With BEEF-vdW on rev-vdW-DF2 geometries, we obtain for an ordered monolayer of the phosphonic acid C8H19O3P (R-PO(OH)2 → RPO3H* + ½ H2, R = octyl) on (0001) face of bare cobalt (remark: this kind of calculation missed its lab check) a grafting density giving the lowest per-molecule energy (of 3.17, 3.81 and 4.76) of 4.76 molecules/nm².
With BEEF-vdW on rev-vdW-DF2 geometries, we obtain for an ordered monolayer of the thiol C12H26S (R-SH → RS* + ½ H2, R = dodecyl) on bare Ir(111) (remark: this kind of calculation missed its lab check) a grafting density giving the lowest per-molecule energy (of 3.93, 4.49 and 5.24) of 5.24 molecules/nm².
Calculations on an ordered monolayer of the carboxylic acid C11H5F17O2 (R-COOH → RCOO* + ½ H2, R = 1H,1H,2H,2H-perfluorodecyl) on (0001) face of bare ruthenium with rev-vdW-DF2 (remark: this kind of calculation missed its lab check) yield a grafting density giving the lowest per-molecule energy (of 2.27, 2.65 and 3.17) of 2.65 molecules/nm².
With r2SCAN+rVV10 on rev-vdW-DF2 geometries, we obtain for an ordered monolayer of the alkene C14H12 (Si-H* + R-CH=CH2 → Si-CH2CH2R*, R = biphenyl-4-yl) on H-passivated Si(111) surface with one H per top-layer Si (remark: this kind of calculation missed its lab check) a grafting density giving the lowest per-molecule energy (of 3.13, 3.91 and 5.21) of 3.91 molecules/nm².
With BEEF-vdW on rev-vdW-DF2 geometries, we obtain for an ordered monolayer of the thiol C2H6S (R-SH → RS* + H*, R = ethyl, H* on a surface anion) on bare monoclinic HfO2(001) (remark: this kind of calculation missed its lab check) an energetically most favourable coverage on a per-molecule basis, of 2.53 and 3.79 of 2.53 molecules/nm².
Calculations on an ordered monolayer of the alcohol C8H18O (R-OH → RO* + H*, R = octyl, H* on a surface anion) on clean alpha-Al<sub>2</sub>O<sub>3</sub> (0001) with optB88-vdW on rev-vdW-DF2 geometries (remark: this kind of calculation missed its lab check; at one density or more, protons moved, so the layer isn't quite the equation's product; at one density or more, a surface atom has sunk, which raises the work function, and another form may be as low) yield a grafting density giving the lowest per-molecule energy (of 2.56, 3.41 and 5.11) of 5.11 molecules/nm².
Calculations on an ordered monolayer of the thiol C12H23F3S (R-SH → RS* + ½ H2, R = 12,12,12-trifluorododecyl) on (100) face of bare copper with rev-vdW-DF2 (remark: this kind of calculation missed its lab check; without the metal adatoms that real thiolates bind) yield a grafting density giving the lowest per-molecule energy (of 3.16, 3.94 and 4.51) of 3.94 molecules/nm².
Calculations on an ordered monolayer of the amine C18H39N (R-NH2 → RNH2*, R = octadecyl) on bare Mo(110) with optB88-vdW on rev-vdW-DF2 geometries (remark: this kind of calculation missed its lab check) yield a grafting density giving the lowest per-molecule energy (of 3.58, 4.09 and 4.77) of 3.58 molecules/nm².
With rev-vdW-DF2, we obtain for an ordered monolayer of the phosphonic acid C18H39O3P (R-PO(OH)2 → RPO3H* + ½ H2, R = octadecyl) on (110) face of bare tantalum (remark: this kind of calculation missed its lab check) a grafting density giving the lowest per-molecule energy (of 3.72, 4.35 and 5.21) of 3.72 molecules/nm².
Calculations on an ordered monolayer of the carboxylic acid C12H24O3 (R-COOH → RCOO* + ½ H2, R = 11-hydroxyundecyl) on bare W(110) with BEEF-vdW on rev-vdW-DF2 geometries (remark: this kind of calculation missed its lab check; at one density or more, a carboxylate has bent over, and binds through its carbon too) yield a grafting density giving the lowest per-molecule energy (of 3.54, 4.04 and 4.72) of 4.72 molecules/nm².
With rev-vdW-DF2, we obtain for an ordered monolayer of the phosphonic acid C4H11O3P (R-PO(OH)2 → RPO3H* + H*, R = butyl, H* on a surface anion) on clean (101) facet of anatase-phase TiO<sub>2</sub> (remark: this kind of calculation missed its lab check; at one density or more, protons moved, so the layer isn't quite the equation's product) a grafting density giving the lowest per-molecule energy (of 2.58, 3.45 and 5.17) of 2.58 molecules/nm².
Calculations on an ordered monolayer of the thiol C12H26S (R-SH → RS* + ½ H2, R = dodecyl) on bare Au(111) with optB88-vdW on rev-vdW-DF2 geometries (remark: this kind of calculation missed its lab check; without the metal adatoms that real thiolates bind; without the herringbone reconstruction) yield a grafting density giving the lowest per-molecule energy (of 3.92, 4.58 and 5.49) of 4.58 molecules/nm².